Calculations on monoclinic Sr₅Ga₆O₁₄ (P2₁/c, #14) with HSE yield a calculated least direct gap of 4.76 eV, a density of 4.90 g/cm³ and an energy above competing phases of 10 meV/atom.
Calculations on La16Bi15GaO48 (R3) with B3LYP yield a net moment of 0.00 μB/atom.
Calculations on the (10-1) surface of TaNi2Se2S (P21/m) (no spin) with r2SCAN+rVV10 yield a work function of 5.18 eV.
Calculations on tetragonal K₂HgO₂ (I4/mmm, #139) with r²SCAN yield a net moment of 0.00 μB/atom.
Calculations on tetragonal LiCoGa₅ (P4/mmm, #123) with r²SCAN yield a bulk modulus of 82 GPa.
Calculations on tetragonal Cd₄MnTe₅ (I4̄, #82) with r2SCAN+rVV10 yield a density of 5.60 g/cm³, an energy above competing phases of 7 meV/atom and a cohesive energy of 2.65 eV/atom.
With GGA-PBEsol, we obtain for the (010) face of triclinic Zn₃Bi₄Sb₂ (P1̄, #2) a work function of 4.12 eV.
Calculations on cubic PtSbTe (P2₁3, #198) with r2SCAN+rVV10 yield an energy of formation of -0.43 eV/atom.
With r²SCAN, we obtain for monoclinic LaSm₃O₆ (Cm, #8) a density of 7.37 g/cm³ and an energy above competing phases of 23 meV/atom.
Calculations on the (114) face of tetragonal Sc₄Ir₃Zn (I4/mmm, #139) with r²SCAN yield a surface energy of 1.66 J/m2.
Calculations on monoclinic CdIn₄Sb₄Se (Cm, #8) with r²SCAN yield a net moment of 0.00 μB/atom.
With r²SCAN, we obtain for tetragonal Ba₃Zr₂O₇ (I4/mmm, #139) a density of 6.08 g/cm³, an energy above competing phases of -1 meV/atom and a cohesive energy of 6.59 eV/atom.
Calculations on the (0001) face of trigonal InSe (P3̄m1, #164) with r2SCAN+rVV10 yield a surface energy of 0.13 J/m2.
With HSE06+D3, we obtain for Ag3InAl2Te6 (I-4) (element: Ag) a mean binding energy of the Ag of 0.89 eV, a swelling with the Ag, against the emptied crystal of 38.8 %, an energy above rivals with all the Ag removed of 204 meV per atom and a calculated band gap with all the Ag removed of 0.00 eV.
Calculations on monoclinic Ba₃Al₂P₄ (C2/c, #15) with HSE yield a calculated least direct gap of 1.76 eV and a calculated band gap with spin-orbit coupling of 1.76 eV.
With r2SCAN+rVV10, we obtain for the (110) surface of Pb2ZrTiO6 (P4mm) a surface energy of 1.16 J/m2.